DFT results

formula, space group, case, functional, result
Nb₂BN, Cmcm, -, DFT (r2SCAN), shear modulus 188 GPa; Young's modulus 467 GPa
ScTe, Fm3̄m, -, r2SCAN+rVV10, net magnetic moment 0.00 μB per atom
Cs₂TlGaTe₄, C2, temperature: 300, Boltzmann equation in r2SCAN, "mean width of the phonons, as a share of their frequency, at 300 K by the Boltzmann equation in r2SCAN 11.57 %"
Sr₄Be₂Al₆O₃(BO₃)₈, R32, -, DFT (r2SCAN), static dielectric constant 5.0
NiAs-type IrSn, P6₃/mmc, -, DFT (r2SCAN), shear modulus 63 GPa; Young's modulus 169 GPa
Mg₁₃Cr₃S₁₆, Im3̄, -, DFT (r2SCAN), largest atomic moment 3.52 μB; magnetisation 0.25 T; lead of parallel spins over the best other order 45 meV per magnetic atom
LuPtSn, F4̄3m, -, "r2SCAN, from the optical spectrum", plasma energy of the free electrons 4.45 eV
InAlTe₂, R3m, -, "r2SCAN+rVV10 with independent particles and HSE06's gap, at long wavelengths", long-wave birefringence by independent particles 0.042; long-wave refractive index by independent particles 2.87